DFT results

| crystal | space group | system | theory | remark | result |
|---|---|---|---|---|---|
| breakdown of Mo(PF₂)₂(PF₃)₂ already adsorbed on molybdenum (110) into Mo(PF₂)₂(PF₃)* and PF₃* | - | - | harmonic transition-state theory on RPBE//rev-vdW-DF2 | a ligand is bound by another atom than usual; only an estimate, as no saddle converged | log10 of the backward rate constant in s⁻¹ (300 °C, per site at unit coverages) 3.8 |
| isolated system of one neutral zirconium atom and one neutral antimony atom | - | lowest electronic state found, spin-unrestricted | scalar-relativistic MP2 | less sure, as one determinant describes the pair poorly; unlike r2SCAN's | net number of unpaired spins (1.8 Å apart) 1 |
| S transport along the Σ11 (113)/[1-10] symmetric tilt grain boundary in face-centred cubic Rh | - | - | RPBE | the same calculation in r2SCAN missed its lab check | segregation energy from its most stable site in bulk Rh (negative if bound) -0.63 eV |
| aqueous complexation reaction [Bi(H₂O)₈]³⁺ + C₃H₃N₂⁻ = [Bi(C₃H₄N₂)(OH)(H₂O)₄]²⁺ + 3 H₂O | - | ligand, in any protonation state: pyrazole | ωB97M-V/SMD//B3LYP-D4 with no outer waters | this method missed its lab check; the method's mean absolute error on like measurements is 8.1 log units | log10 of the binding constant at 25 °C 23.4; standard Gibbs energy of reaction at 25 °C -133.7 kJ/mol |
| free-standing monolayer 1H-MoS₂ at 6% biaxial tension with two S vacancies, one in each face and as close as possible, plus one adsorbed Ti atom | - | - | r²SCAN+rVV10 | not checked against measurements; the saddle is unconfirmed; assumes that the spin changes freely; leaving the opening costs more | barrier to pass through the sheet from where it lands 1.14 eV |
| the gas-phase ligand exchange GeH4 + AlCl3 → GeH3Cl + AlHCl2 | - | - | transition-state theory with Eckart tunneling on CCSD(T)//ωB97X-D3(BJ) | not checked against measurements; its basis overbinds saddles with such heavy atoms, so the barrier is probably too low | log10 of the rate constant in cm³ molecule⁻¹ s⁻¹ (100 °C, high-pressure limit) -25.3; log10 of the rate constant in cm³ molecule⁻¹ s⁻¹ (200 °C, high-pressure limit) -22.6; log10 of the rate constant in cm³ molecule⁻¹ s⁻¹ (300 °C, high-pressure limit) -20.8; log10 of the rate constant in cm³ molecule⁻¹ s⁻¹ (400 °C, high-pressure limit) -19.5 |
| low-cristobalite SiO₂ (101) facet terminated by single silanols at 4.9/nm² | - | surface O atom (bonded to Si, and to Si of the adsorbate; 0.1 Å above the adsorbate-free surface's top heavy atom) beside the adsorbed product of the step O-SiMe2(NMe2)* + iPrOH → O-SiMe2(OiPr)* + HNMe2 (earlier: SiMe2(NMe2)2 binds at O-H and loses NMe2 as HNMe2), coverage 0.61 per nm² | HSE06 ΔSCF on r²SCAN+rVV10 geometries | its lab check passed, but had no case like this; the product may have lower forms | core-level O 1s binding energy (from the vacuum level of the adsorbate-free surface, calibrated to one measured line) 537.82 eV; core-level O 1s binding-energy shift (relative to the substrate's own line) -0.13 eV |
| Ru4Al13 | C2/m | - | r²SCAN+rVV10//rev-vdW-DF2 | not checked against measurements | harmonic free energy of formation at 200 °C -0.539 eV/atom; harmonic free energy of formation at 300 °C -0.536 eV/atom; harmonic free energy of formation at 400 °C -0.533 eV/atom |